## La<sub>2</sub>Ti<sub>2</sub>Si<sub>2</sub>O<sub>11</sub> (space group C2/m)
r2SCAN results
calculated density: 4.71 g/cm³
E<sub>compound</sub> − E<sub>competing</sub> phases: 59 meV/atom
cohesive energy E<sub>c</sub>: 6.78 eV/atom

## TbBi<sub>2</sub>O<sub>4</sub>Cl (space group P4/mmm)
the study of doping limits (r²SCAN, against HSE06's band edges) results
CBM energy minus n-type Fermi-level pinning energy: -0.73 eV
p-type pinning energy relative to the VBM: 0.95 eV

## NiRh2Pt2 (space group I4/mmm)
r2SCAN results
calculated density: 15.76 g/cm³
E<sub>compound</sub> − E<sub>competing</sub> phases: 10 meV/atom
cohesive energy E<sub>c</sub>: 5.44 eV/atom
total DOS at the Fermi energy: 1.12 per eV per atom

## ordered Cd<sub>2</sub>Ta<sub>0.5</sub>Nb<sub>1.5</sub>O<sub>7</sub>(20-25) surface (space group R-3m)
r2SCAN results
γ<sub>surf</sub>: 1.28 J/m^2

## Nd3Y2Ge3 (space group P63/mcm), (10-11) surface
r2SCAN results
γ<sub>surf</sub>: 1.08 J/m^2

## Nb<sub>2</sub>Ni<sub>5</sub>Cu (space group P4/mmm)
r2SCAN results
magnetic moment: 0.00 μB/atom

## CdAl<sub>2</sub>Se<sub>2</sub>S<sub>2</sub> (space group R-3m)
derived from HSE06+D3, and from the study of doping limits (r²SCAN+rVV10, against HSE06's band edges) results
energy difference between the n-type and p-type doping limits: 0.65 eV

## tricalcium diphosphide (space group Ia-3), Na<sub>Ca</sub>
the study of a defect (r²SCAN, along one configuration coordinate) results
room-temperature linewidth of the acceptor emission band: 0.32 eV
Huang-Rhys factor of the defect: 10.8

## Ce<sub>2</sub>Y<sub>2</sub>UO<sub>10</sub> (space group R-3m)
r2SCAN results
atomic volume: 13.0 Å^3/atom

## K<sub>2</sub>CuNbO<sub>3</sub>Te (space group P4/nmm)
r2SCAN results
compression modulus: 60 GPa

## quaternary Heusler MnCoNiSn (space group F-43m), (110) surface
r2SCAN results
γ<sub>surf</sub>: 1.56 J/m^2

## Y<sub>6</sub>Ge<sub>4</sub>SiTe (space group Cmcm)
r2SCAN results
orientationally averaged coefficient of linear thermal expansion α<sub>L</sub> at 300 K from fully quasiharmonic r²SCAN calculations: 13.3 10⁻⁶/K
r²SCAN fraction of the positive part of CTE(300 K) compensated by modes with γ<sub>i</sub> < 0: 0.00 %

## Rb6W2O9 (space group I4/m)
r2SCAN results
magnetic moment: 0.00 μB/atom

## LiNiSb(110) surface (space group F-43m), without spin polarization
r²SCAN+rVV10 results
work function: 4.15 eV

## radium nitrate (space group Pnma)
r²SCAN+rVV10 results
formation energy: -1.18 eV/atom

## La<sub>6</sub>Ce<sub>3</sub>N<sub>10</sub> (space group C2/m)
r²SCAN, harmonic results
min. optical phonon freq. at Γ (DFT-r2SCAN, neg. if imag.): 32 cm^-1
highest q = 0 phonon frequency from the analytic part of the r2SCAN dynamical matrix: 546 cm^-1
DFT (r2SCAN) frequency of the lowest-lying period-doubling lattice mode (imaginary taken as negative): 28 cm^-1
r2SCAN most negative phonon frequency (0 if no imaginary modes): 0 cm^-1
r²SCAN maximum phonon frequency ω<sub>max</sub>: 546 cm^-1
mode-averaged phonon frequency ω<sub>avg</sub> from the r2SCAN meta-GGA: 222 cm^-1